We ran r2SCAN+rVV10 on RhAu3Sb2 [Pm] and found that its E_form is -0.20 eV per atom.
When ordered InTe₀.₅Se₂.₅ [P-3m1] is calculated with r2SCAN+rVV10, the E_form is -0.41 eV per atom.
We ran r2SCAN+rVV10 on CSbTi₃ [Pnma] and found that its E_form is -0.80 eV per atom.
We ran r2SCAN+D4 on GePtZr [Pnma] and found that its E_form is -1.07 eV per atom.
We ran r2SCAN+rVV10 on Nb₃S₆Sb [R-3m] and found that its E_form is -1.01 eV per atom.
We ran r2SCAN+rVV10 on SnVO3F [P21] and found that its E_form is -2.46 eV per atom.
When CsFeO₂ [Ima2] is calculated with r2SCAN+U, the E_form is -1.77 eV per atom.
We ran r2SCAN+rVV10 on Co2PdTa4Se12 [C2/m] and found that its E_form is -0.77 eV per atom.
When AlMoO₇P [P2₁] is calculated with r2SCAN+rVV10, the E_form is -2.52 eV per atom.
When N₄Nb₃V [P6₃/mmc] is calculated with r2SCAN, the E_form is -1.30 eV per atom.
When CuInPt₂ [I4/mmm] is calculated with r2SCAN, the E_form is -0.44 eV per atom.
When AlO₄W [P2₁/m] is calculated with r2SCAN+U, the E_form is -2.52 eV per atom.
When GeMoO₆Ti [Pc] is calculated with r2SCAN+U, the E_form is -2.39 eV per atom.
When Ni₂O₅Y₂ [C2/m] is calculated with r2SCAN+U, the E_form is -2.64 eV per atom.
When BaSiBi [C2/m] is calculated with r2SCAN, the E_form is -0.55 eV per atom.
We ran r2SCAN on CaCdO₃TeV [P2₁] and found that its E_form is -2.25 eV per atom.
We ran r2SCAN on BHf₂ [C2/m] and found that its E_form is -0.51 eV per atom.
When AsLiMoS [R3m] is calculated with r2SCAN+rVV10, the E_form is -0.83 eV per atom.
When Mo₂O₅ [P2₁/c] is calculated with r2SCAN+rVV10, the E_form is -2.10 eV per atom.
When LiN₂Tc [R3m] is calculated with r2SCAN, the E_form is -0.59 eV per atom.
We ran r2SCAN on Mn₈Sn₅Ti₇ [I-4m2] and found that its E_form is -0.26 eV per atom.
When Ag₂HfO₅Si [P2₁/c] is calculated with r2SCAN, the E_form is -2.31 eV per atom.
When AgRuS3 [Pca21] is calculated with r2SCAN+rVV10, the E_form is -0.40 eV per atom.
We ran r2SCAN+rVV10 on Ga3S4 [R-3m] and found that its E_form is -0.66 eV per atom.
When BCu₃O₃ [R32] is calculated with r2SCAN+rVV10, the E_form is -1.06 eV per atom.
When BiNi3O6 [Pbcm] is calculated with r2SCAN+U+rVV10, the E_form is -1.04 eV per atom.
We ran r2SCAN on Y2O2(CN2) [Immm] and found that its E_form is -2.34 eV per atom.
When Al₂O₄V [I-42d] is calculated with HSE06, the E_form is -2.94 eV per atom.
When Bi₃Ca₈FeN₂O [P4/mmm] is calculated with r2SCAN+rVV10, the E_form is -1.31 eV per atom.
We ran r2SCAN+rVV10 on stannite Ag₂CdGeSe₄ and found that its E_form is -0.34 eV per atom.
We ran r2SCAN on B₂CaH₈ [Fddd] and found that its E_form is -0.10 eV per atom.
We ran r2SCAN+rVV10 on TaFe2As3 [P-6m2] and found that its E_form is -0.25 eV per atom.